When LaTiO2N in I212121 is calculated with DFT-HSE06, the calculated band-gap energy is 2.3 eV.
When Cu2Se3 in Fdd2 is calculated with DFT-HSE06, the calculated band-gap energy is 0.0 eV.
When Sr5Bi2Te2S6 in P-3m1 is calculated with r²SCAN+rVV10, the calculated band-gap energy is 1.4 eV.
We ran DD-r²SCANH with spin-orbit coupling on Ga4Al2O9 in P-3c1 and found that its calculated band-gap energy is 7.0 eV.
When InSb (indium antimonide) in P4/nmm is calculated with r²SCAN+rVV10, the calculated band-gap energy is 0.0 eV. When InSb (zincblende, F-43m) is measured, the band gap is 0.17 eV (300 K).
When Sr2AgAuO4 in C2/m is calculated with DFT-HSE06, the calculated band-gap energy is 2.8 eV.
When In2TeSe4 in I4/m is calculated with DFT-HSE06, the calculated band-gap energy is 2.1 eV.
We ran DFT-HSE06 on Ba4HfTi3O12 in R3m (nonmagnetic calculation) and found that its calculated band-gap energy is 4.3 eV.
When Li3AlSiO5 in Pna21 is calculated with DFT-HSE06, the calculated band-gap energy is 6.8 eV.
When Bi3Nb12WO36 in P1 is calculated with DFT-HSE06, the calculated band-gap energy is 1.4 eV.
When NbNi12Ga3 in P4/mmm is calculated with DFT-r2SCAN, the calculated band-gap energy is 0.0 eV.
When Sc7Al24SbN32 in Cm (nonmagnetic calculation) is calculated with r²SCANh, the calculated band-gap energy is 1.7 eV.
When CuPdSe4 in P2/c is calculated with DFT-HSE06, the calculated band-gap energy is 0.0 eV.
We ran DD-RSH-CAM with spin-orbit coupling on BaSrHfSnO6 in F-43m and found that its calculated band-gap energy is 7.1 eV.
We ran DFT-HSE06 on CdTa2O6 in Pbcn and found that its calculated band-gap energy is 5.7 eV.
When RuTa3S8 in Imm2 is calculated with DFT-HSE06, the calculated band-gap energy is 0.0 eV.
When RbLi2PSe4 in I-42m is calculated with DD-r²SCANH with spin-orbit coupling, the calculated band-gap energy is 3.1 eV.
When CsNa5Te3 in Cmcm is calculated with DFT-HSE06, the calculated band-gap energy is 2.7 eV.
We ran DFT-HSE06 on Ba3CdTa2O9 (barium cadmium tantalate) in P-3m1 and found that its calculated band-gap energy is 5.2 eV.
When rutile TiO2 in P42/mnm is calculated with DFT-r2SCAN, the calculated band-gap energy is 2.2 eV. As measured, it has a band gap of 3.0 eV (rutile).
When MgZr(BO3)2 in R-3 is calculated with DFT-r2SCAN, the calculated band-gap energy is 4.8 eV.
We ran DFT-HSE06 on YSc2N3 in P-3m1 and found that its calculated band-gap energy is 0.9 eV.
We ran DFT-HSE06 on RbGd2CuTe4 in Cmcm and found that its calculated band-gap energy is 1.2 eV.
We ran DFT-HSE06 on BiNb3O9 in P21/m and found that its calculated band-gap energy is 3.4 eV.